DFT results

[harmonic transition-state theory on optB88-vdW//rev-vdW-DF2] *HCO → *CH + *O on TaSi₂(101̄2) (Si-terminated) (remark: the same calculation in rev-vdW-DF2 missed its lab check on barriers; the surface itself rearranges): base-10 logarithm of the per-site reverse rate constant in s⁻¹ at 300 °C and unit coverages = -6.3
[DFT-r2SCAN] amorphous indium gallium zinc oxide with an atomic ratio of In:Ga:Zn = 4:2:3, In atom (bonded to 5 O; 3.77 Å from the defect) at an O vacancy holding two H (charge 0; as two H on metals; the missing O was bonded to 3 In; nearest metals In at 1.9 Å, In at 2.2 Å, In at 2.3 Å, Zn at 2.9 Å and Zn at 3.2 Å) (remark: not checked against measurements; a learned potential made the glass; with the core hole its sign may differ): initial-state In 1s core-level shift (CLS) from the mean In binding energy in the defect-free film = 0.11 eV, initial-state indium 1s core-electron binding energy minus that of the same atom without the defect = -0.03 eV
[LAK + Landauer transport] hcp Ru(0001) / 7.1 N atoms per nm² / fcc Rh(111) junction, stacking listed from the bottom, up to 0.3% strain, close-packed rows aligned (remark: the same calculation in r2SCAN missed its lab check on sharp joins of pure metals; an idealized interface): specific resistance (resistance × area) = 0.889 fΩ m², ⟨R⟩ for electrons impinging from the bottom Ru lead = 58.7 %, mean electron reflection probability for incidence from the upper Rh = 67.8 %, Landauer conductance per unit area = 0.7121 ×10¹⁵ S/m²
[r2SCAN+rVV10] W adatom on freestanding pristine 1H-WSe₂ monolayer, biaxially stretched by 6%, at the minimum-energy position: out-of-plane distance from the center plane of the sheet = 0.00 Å, Q_B(W) = 0.97 e, Hirshfeld magnetic moment of W = 0.02 μB, total spin magnetic moment = 0 μB, r_min(W–Se) = 2.55 Å, d_min(W-W) = 2.63 Å
[ωB97M-V/SMD//B3LYP-D4] aqueous-phase Si-C bond scission by acidic hydrolysis (H₃O⁺) in the SiF₃-CH(SiH₃)₂ cluster model of SiC or SiCO, associative attack at 1 molar etchant, with 3 more water molecules included explicitly (remark: this method missed its lab check; probably too high, as the hydronium must stay beside the bond): complexation free energy at 25 °C (reactant complex minus separated reactants) = 35.2 kJ/mol, relative Gibbs free energy of TS1 (Si-O bond forming and 2 H transfers, 25 °C, separated reactants set to zero) = 83.2 kJ/mol, G(adduct intermediate) − G(separated reactants) at 25 °C = 73.5 kJ/mol, Gibbs energy of the second transition state relative to the separated reactants (Si-O forms, Si-C breaks and H transfer, 25 °C) = 187.0 kJ/mol, ΔG of the product complex vs. separated reactants (25 °C) = -21.4 kJ/mol
[r2SCAN+rVV10] a-Al₂O₃ with an OH site density of 7.2 sites/nm², reaction O-[C5H15N2Si]* + MoO2Cl2 → O-MoO2Cl* + [C5H15N2Si]Cl at a full inhibitor layer of tris(dimethylamino)(methyl)silane (bound by SiMe(NMe2)3 + H* → SiC5H15N2* + C2H7N; 1.8 per nm²), less one molecule per cell,, surface cell area 1.11 nm² (remark: not checked against measurements; an unconfirmed saddle; one patch of a glass that a learned potential made; the slab has a lower form): ΔE_TS (vs. separated reactants) = -0.42 eV, activation barrier relative to the adsorbed state = 1.11 eV
[r2SCAN ΔSCF on r2SCAN+rVV10 geometries] bare amorphous InGaZnO4, Si atom (in Cl5Si2; bonded to 3 Cl and Si) of reacted Si2Cl6 (split into Cl5Si2 (on O and Zn) and Cl (on Ga)), coverage 0.86 per nm² (remark: its lab check passed, but had no case like this; one small patch, and a learned potential made the glass; other products may be lower): Si 2p3/2 binding energy (referenced to the vacuum level of the adsorbate-free surface, calibrated to one measured line) = 108.89 eV
[rev-vdW-DF2] step Ru(CH₂CHCHCH₂)* + O* ⟶ CH₂CHCHCH₂O* + Ru* on the Ru(101̄5) slab (remark: this method puts whole depositions too far uphill): ΔE_rxn (species adsorbed separately) = 1.08 eV
[r2SCAN+rVV10] a-SiO₂ with an OH site density of 4.1 sites/nm², reaction Mo(cht)(CO)3 → Mo(cht)(CO)2* + CO (Mo(cht)(CO)3 = tricarbonyl(cycloheptatriene)molybdenum) at a full inhibitor layer of butylphosphonic acid (bound by BuPO3H2 + OH* → PC4H10O3* + H2O; 3.4 per nm²), surface cell area 1.45 nm² (remark: not checked against measurements; from a constrained structure, not a true saddle; one patch of a glass that a learned potential made; the slab has a lower form): ΔE_TS (vs. separated reactants) = 3.11 eV, activation barrier relative to the adsorbed state = 3.87 eV, ΔE_TS, inhibited minus uninhibited surface, each at its best site = 2.43 eV
[r2SCAN+rVV10] EtOH adsorbed on bare α-MoO3(010), coverage 0.77 per nm², intact: adsorbate net charge from Bader analysis = 0.03 e, change in vacuum level on adsorption = -0.45 eV
[rev-vdW-DF2//r2SCAN+rVV10] bare cobalt(0001), reaction AcOH → C2H3O2* + H* (by C-H scission; AcOH = acetic acid), surface cell area 0.84 nm² (remark: not checked against measurements): reaction energy from the separated reactants to the adsorbed products = -0.64 eV
[LAK on r2SCAN geometries] amorphous In-Ga-O with In:Ga = 1:2, O atom (neighbours Ga at 1.87 Å (which has 4 O), Ga at 1.91 Å (4 O), Ga at 1.98 Å (4 O); H at 2.28 Å; 2.28 Å from the defect) at interstitial H (charge 0; as H on metal; nearest metals Ga at 2.1 Å, Ga at 2.5 Å, In at 2.5 Å, Ga at 2.6 Å and Ga at 3.1 Å) (remark: a learned potential made the glass; this form is never the stable one in HSE06): one-third of the trace of the ¹⁷O hyperfine tensor = -37.5 MHz, oxygen-17 principal hyperfine parameter A of smallest magnitude = -24.9 MHz, principal ¹⁷O hyperfine coupling constant of intermediate magnitude = -25.2 MHz, principal ¹⁷O HFCC (largest in magnitude) = -62.4 MHz
[DFT-r2SCAN] V_O in a stack of (001) m-HfO₂ between (001) Ti₃AlC electrodes, 2.0 angstrom from the electrode's outer atomic plane at interface no. 2, bonding partners 1 Al and 2 Hf, 7.5×10¹³ per square centimetre (remark: one site in one model; only its sign was checked against measurements): ΔΦ_B,n (> 0 when the effective work function increases) = 0.09 eV
[LC-ωPBE-D3(BJ)/SMD//B3LYP-D4] HF attack on cyclic Si(OH)₂O(SiH₂O)₂ (a molecular model of strained SiO₂) in aqueous solution with cleavage of the Si–O bond at Si(OH)₂-O, associative attack at 1 molar etchant, with 3 more water molecules included explicitly (remark: this method missed its lab check; in ωB97M-V/SMD it lies below a neighboring minimum, so is no barrier from that side): ΔG‡ of the second TS (Si–O scission with H transfer, 25 °C) measured from the separated reactants = 45.7 kJ/mol
[HSE06 on r2SCAN geometries] tin interstitial in methylated silica glass (SiCOH) with two methyls per three silicon atoms, +2 charge state, Fermi level at the middle of the gap, averaged over supercells using the most stable site in each (remark: not checked against measurements; the glass is a bond-switching model): incorporation energy relative to an isolated Sn atom = 0.38 eV
[HSE06-D3//r2SCAN+rVV10] atomic Cl adsorbed on Si(100)-(2×1), with one Cl on each dimer atom, adsorbate loading of 0.85 per nm² (remark: not checked against measurements; a bond of the surface opens): E_ads (negative for stable adsorption) = -1.60 eV, adsorption energy referenced to half a gas-phase Cl₂ molecule = -0.28 eV
[HSE06 on r2SCAN+rVV10 geometries] zinc blende GaN co-doped with 4.17% Ca and 4.17% Hf on the cation sites, fully relaxed, single Ga₄₄Ca₂Hf₂N₄₈ SQS (remark: not checked against measurements): ΔE_v relative to wurtzite (anion alignment) = 0.44 eV, CBO with respect to the wurtzite phase (anion-aligned, positive if higher than in wurtzite) = -0.18 eV
[RPBE//r2SCAN+rVV10] Si₀.₅Ge₀.₅(100)-2×1 capped with one Cl per dimer atom, etch step Cl2(g) → Cl (held as an anion, near the surface but with no covalent bond to it) + Cl (on the site's own Si and its neighbour Ge), with the surface's Si-Ge parted (the first reaction of Cl2 near the Si-Ge back bond of (*Ge)(*GeCl)(*Si)SiCl), 1.22 nm² supercell (remark: not checked against measurements; one random arrangement of the alloy): binding energy of the reactant on the surface before reaction (negative if bound) = 0.12 eV, ΔE from the separated reactants to the product = 0.70 eV
[DFT-PBEsol] polar orthorhombic (Pca21) HfO2 with uncompensated vacancies on 6.25% of the O sites, stress-free, Hf32O60 cell, uniform polarization reversal with the polar and spacer layers swapping roles (remark: the same calculation in r2SCAN+rVV10 missed its lab check; real films switch at far lower fields): intrinsic coercive field for forward switching, from the steepest slope of the energy path = 17.4 MV/cm, homogeneous-switching coercive field from the path's steepest slope, backward = 11.8 MV/cm
[ωB97M-V//ωB97X-D3(BJ)] gas-phase dissociation GaH(NMe3)⁺ → GaH + NMe3⁺ (remark: not checked against measurements): energy change on dissociation at 0 K = 1.59 eV
[r2SCAN + T-matrix and Boltzmann transport] beta-Ga₂O₃, Sc-on-Ga substitution, Ga(oct) site, charge state 0, [defect] = 1 × 10²⁰ cm⁻³, directional average (remark: this method missed its lab check): 200 K lattice thermal conductivity = 30.3 W/m·K, 400 K lattice thermal conductivity = 13.1 W/m·K, 600 K lattice thermal conductivity = 8.46 W/m·K
[LAK on r2SCAN geometries] amorphous In-Ga-Zn oxide (In:Ga:Zn = 1:4:1), In atom (neighbours O at 2.09, 2.12, 2.19, 2.21 and 2.21 Å; nearest metal Ga at 3.03 Å; 4.35 Å from the defect) at an O vacancy (charge +1; the missing O was bonded to 2 Ga and 1 Zn; nearest metals Ga at 1.8 Å, Ga at 1.9 Å, Zn at 2.2 Å, Zn at 3.6 Å and Zn at 3.7 Å) (remark: not checked against measurements; a learned potential made the glass; the isotropic part lacks core polarization; this form is never the stable one in HSE06): ¹¹⁵In isotropic hyperfine coupling constant = 83.0 MHz, principal ¹¹⁵In hyperfine coupling constant of least magnitude = 81.0 MHz, intermediate-magnitude principal value of the ¹¹⁵In hyperfine tensor = 82.0 MHz, largest-magnitude eigenvalue of the In-115 hyperfine matrix = 85.0 MHz
[rev-vdW-DF2//r2SCAN+rVV10] HfCl4 adsorbed on zinc-blende ZnS(110), with one H2S for each top Zn, a third of them split into SH and H, coverage 0.82 per nm², reacted: HfSH2Cl4 (with H2S from the surface, on S and Zn) (remark: not checked against measurements; other products may be lower): reactive adsorption energy from the gas (negative if exothermic) = -1.01 eV
[DD-r2SCAN] monoclinic HfO₂, Mg-on-Hf substitution, μ_tot(q = 0) = 0 μB, μ_tot(q = -1) = 1 μB (remark: one charge is never the lowest (negative U)): mass-weighted atomic displacement between the relaxed 0 and -1 charge states = 5.74 amu^½ Å, largest atomic displacement between the 0 and -1 charge states = 0.83 Å
[DFT (LDA)] wurtzite GaN with 8.33% Zn on the cation sublattice and 8.33% O on the anion sublattice, fully relaxed, single Ga₄₄Zn₄N₄₄O₄ SQS (remark: not checked against measurements): thickness-mode electromechanical coupling coefficient kt² = 1.8 %
[DFT-HSE06] a-ZrO₂-coated a-Al₂O₃, Zr atom (bonded to 7 O at 2.04 to 2.31 Å; 2.9 Å from the defect's centre; 3.1 Å into the amorphous ZrO2 from the interface) at an O vacancy (charge +1; spin moment 1 μB; 1.7 Å into the amorphous ZrO2 from the interface) in a stack (remark: one small model of the interface; includes a wider rearrangement of the stack; the carrier is trapped on other atoms nearby): net charge on Zr from ground-state IAO population analysis = 1.63 e
[r2SCAN+rVV10] a shorted capacitor of tetragonal (P4mm) BaTiO3 (001) between IrO2-ended SrIrO3(001) electrodes, 17 cation planes thick, ending in BaO, cubic perovskite SrIrO3 strained to fit the film, abrupt single-domain model, planes counted from the interface that the polarization points away from (remark: not checked against measurements): Bader charge averaged over the cations in cation plane 7 = 1.56 e, Bader charge averaged over the cations in cation plane 8 = 2.30 e, Bader charge averaged over the cations in cation plane 9 = 1.56 e, Bader charge averaged over the cations in cation plane 10 = 2.30 e, Bader charge averaged over the cations in cation plane 11 = 1.56 e, Bader charge averaged over the cations in cation plane 12 = 2.30 e
[scalar-relativistic PBE0] an isolated pair of neutral B and Au atoms, lowest electronic state found, relative to the separate atoms (remark: not checked against measurements): E_int at R = 0.2 Å = 6267.5 eV, E_int at R = 0.25 Å = 3860.3 eV, E_int at R = 0.3 Å = 2537.2 eV, E_int at R = 0.35 Å = 1722.7 eV, E_int at R = 0.4 Å = 1200.8 eV, E_int at R = 0.45 Å = 860.5 eV
[r2SCAN ΔSCF on HSE06 geometries] Al2O3 on In-terminated InAs(001), Al atom (bonded to 6 O at 1.82 to 2.11 Å; 3.4 Å into the amorphous Al2O3 from the interface) in a stack (remark: atoms' shifts narrowly missed their lab check; one small model of the interface; the frozen core made Al's shifts 12% off in test molecules): core-level shift (CLS) of Al 2p from its mean binding energy at interior sites of the amorphous Al₂O₃ = 0.29 eV
[transition-state theory on optB88-vdW//r2SCAN+rVV10] TiN(111), with a full layer of O in the places of the next N, and H on one O in three, tricarbonyl(cycloheptatriene)molybdenum adsorbed, 0.93 nm² cell, gas at 10 Pa (remark: not checked against measurements): common logarithm of the fraction of sites occupied by the intact molecule at equilibrium at 250 °C, disregarding reactions = -5.0
[LDA on r2SCAN+rVV10 geometries] zero-bias (short-circuit) wurtzite AlN(0001) capacitor with two SrO-terminated SrNbO₃(001) contacts, t = 8 cation planes, SrNbO₃ (Pm-3m perovskite) strained to film, abrupt, single-domain (remark: the same calculation in HSE06 missed its lab check; the electrode is strained by up to 5.7%; an electrode reconstructed; sensitive to spin): φ_Bn at the interface where P points from the electrode into the film = 3.45 eV, n-type Schottky barrier with polarisation pointing towards the interface = 0.52 eV, Φ_p (P pointing away from the interface) = 0.77 eV, E_F − E_V at the interface that the polarisation points towards = 3.69 eV
[scalar-relativistic MP2] isolated neutral C–Pt diatomic system, lowest state found, classical two-body scattering using the repulsive portion of V(R), COM collision energy (remark: not checked against measurements; far from CCSD(T), as second order isn't enough): transport cross section at 100 eV = 2.56 Å², transport cross section at 300 eV = 1.61 Å², transport cross section at 1000 eV = 0.824 Å², transport cross section at 3000 eV = 0.386 Å²